[r2SCAN+rVV10 with HSE06 band edges] tetragonal TiAlN2(001) [rock salt (100)] contact on trigonal CaMg2N2(0001) (remark: this method failed a lab check: a barrier's change between two metals on one substrate): φ_Bn = 0.46 eV, φ_Bp = 2.85 eV
[r2SCAN with HSE06 band edges] Zr/BAs(001) Schottky junction (remark: this method failed a lab check: a barrier's change between two contacts on one III–V crystal; this method failed a lab check: a barrier's change between two nitrides or other such compounds on Si or Ge): φ_Bn = 1.03 eV, φ_Bp = 0.73 eV
[r2SCAN with HSE06 band edges] Ta2AlC on AlN(10-10) (remark: this method failed its lab check): φ_Bn = 2.61 eV, φ_Bp = 3.00 eV
[r2SCAN with hybrid band edges] InP covered by amorphous Ba2Y2O5 (remark: a learned potential made the glass; this method failed its lab check): electron barrier height = 1.801 eV, hole barrier height = 1.383 eV
[r2SCAN+rVV10 with HSE06 band edges] 1L PtSe2/Re(10-10) (remark: the sheet didn't stay whole; this method failed a lab check: a barrier's change between two contacts, against spectra): φ_Bn = 1.885 eV, φ_Bp = -0.144 eV
[r2SCAN with HSE06 band edges] IrSn/GaP(001) Schottky junction (remark: this method failed its lab check): φ_Bn = 1.24 eV, φ_Bp = 0.99 eV
[r2SCAN+rVV10 with HSE06 band edges] 1L h-BN/Ti2CCl2: φ_Bn = 3.598 eV, φ_Bp = 2.023 eV
[r2SCAN with HSE06 band edges] Au on ZnO(000-1) (remark: this method failed its lab check): φ_Bn = 1.18 eV, φ_Bp = 1.32 eV; vs measured: Au on ZnO: Schottky barrier for electrons 0.65 eV ((0001) face, n-type)
[r2SCAN+rVV10 with HSE06 band edges] pyrite-type CuS2(100) contact on monoclinic Al2O3(100) (remark: this method failed a lab check: a barrier's change between two metals on one substrate): φ_Bn = 4.35 eV, φ_Bp = 2.28 eV
[r2SCAN with hybrid band edges] GaN covered by amorphous La0.6Ca0.4O1.3 (remark: a learned potential made the glass; this method failed a lab check: barrier for electrons): electron barrier height = 1.615 eV
[r2SCAN+rVV10 with HSE06 band edges] TiN(001) on LaAlO3(11−20): φ_Bn = 0.71 eV
[r2SCAN+rVV10 with HSE06 band edges] bcc Ta(111) contact on α-B6O(0001) (remark: this method failed a lab check: a barrier's change between two metals on one substrate): φ_Bn = 0.13 eV, φ_Bp = 2.67 eV